crystal & case & theory & remark & result \\
\hline
pristine AlN (10-10) facet & N atom (bonded to 2 C and Hf) of intact adsorbed Hf(NEtMe)4, 0.59 nm⁻² coverage & r²SCAN ΔSCF on r²SCAN+rVV10 geometries & its lab check passed, but had no case like this; partly dissociated, with a bond stretched by over 18%; at best metastable, as a reacted form is lower & BE(N 1s) relative to E$_{vac}$ of the surface prior to adsorption (single-line experimental calibration) 402.98 eV; N 1s binding energy shift relative to the substrate peak 1.87 eV; initial-state contribution to the N 1s core-level shift relative to the substrate peak 1.48 eV; final-state component of the N 1s CLS (referenced to the substrate line) 0.39 eV \\
dried amorphous SiO2, with strained, exposed Si and 1.4 free OH per nm² & N atom (bonded to 2 C and Zr; one of 3 alike) of intact adsorbed Zr(NEtMe)4, coverage 0.69 per nm² & HSE06 ΔSCF on r²SCAN+rVV10 geometries & its lab check passed, but had no case like this; one small patch, and a learned potential made the glass; the surface is metastable, as it has a lower form; at best metastable, as a reacted form is lower & BE(N 1s) relative to E$_{vac}$ of the surface prior to adsorption (single-line experimental calibration) 403.27 eV \\
bare cubic TaN(100), distorted & surface N atom (bonded to 5 Ta, and to Si of the adsorbate; 0.6 Å below the adsorbate-free surface's top heavy atom) beside intact adsorbed Si2H6, coverage 0.65 per nm² & PBEsol ΔSCF on r²SCAN+rVV10 geometries & its lab check passed, but had no case like this; the thin slab distorts; the surface is metastable, as it has a lower form; the slab is probably too thin, so it may be 0.4 eV off; at best metastable, as a reacted form is lower & N 1s core-level binding energy relative to E$_F$ (calibrated against one experimental peak) 398.12 eV; N 1s binding energy shift relative to the substrate peak -0.51 eV \\
β-Si$_3$N$_4$(0001) (6.0 NH$_2$/nm², 6.0 NH/nm²) & surface N atom (bonded to H and Si, and to B of the adsorbate; donating an H bond to N; level with the adsorbate-free surface's top heavy atom) beside the adsorbed product of the step N-BCl2* + N2H4 → N-BCl(NHNH2)* + HCl (earlier: BCl3 binds at N-H and loses Cl as HCl), 0.67 nm⁻² coverage & HSE06 ΔSCF on r²SCAN+rVV10 geometries & its lab check passed, but had no case like this; the product may have lower forms & BE(N 1s) relative to E$_{vac}$ of the surface prior to adsorption (single-line experimental calibration) 401.59 eV; N 1s binding energy shift relative to the substrate peak 1.15 eV \\
amorphous Al2O3 on amorphous InGaZnO4 & added N atom (bonded to 1 N at 1.56 Å, 2 Al at 1.90 to 2.02 Å and 1 Zn at 2.15 Å; 1.1 Å into the amorphous Al2O3 from the interface) at an O vacancy with 2 N in place of 2 O beside it (charge +2; 0.6 Å into the amorphous Al2O3 from the interface) in a stack & HSE06 ΔSCF & atoms' shifts narrowly missed their lab check; one small model of the interface; includes a wider rearrangement of the stack; an unsure alignment; atoms move off their sites & core-level N 1s binding energy (on a scale that puts the mean O 1s line of the amorphous Al2O3 at 531 eV, calibrated to one measured line of each element) 398.05 eV \\
surface-hydroxylated anatase TiO$_2$(001) (4.7 OH_t/nm²) & N atom (in C8H20N2Ti; bonded to 2 C and Ti; one of 2 alike) of the adsorbed product of the step O-H* + O-Ti(NEt2)3* → (O)2Ti(NEt2)2* + HNEt2 (earlier: Ti(NEt2)4 binds at O-H and loses NEt2 as HNEt2), 0.78 nm⁻² coverage & HSE06 ΔSCF on r²SCAN+rVV10 geometries & its lab check passed, but had no case like this; the real surface's full reconstruction is left out; the product may have lower forms & BE(N 1s) relative to E$_{vac}$ of the surface prior to adsorption (single-line experimental calibration) 403.05 eV \\
bare Cu(111) surface & N atom (bonded to 2 C and Si) of intact adsorbed SiH2(NEt2)2, 0.67 nm⁻² coverage & RPBE ΔSCF on r²SCAN+rVV10 geometries & its lab check passed, but had no case like this & N 1s core-level binding energy relative to E$_F$ (calibrated against one experimental peak) 398.33 eV \\
Ir(111) with a quarter monolayer of O adsorbed at fcc hollows in a (2×2) pattern & N atom (bonded to 2 C and Si) of intact adsorbed SiH3(NEt2), 0.98 nm⁻² coverage & r²SCAN ΔSCF on r²SCAN+rVV10 geometries & its lab check passed, but had no case like this; at best metastable, as a reacted form is lower & N 1s core-level binding energy relative to E$_F$ (calibrated against one experimental peak) 398.17 eV \\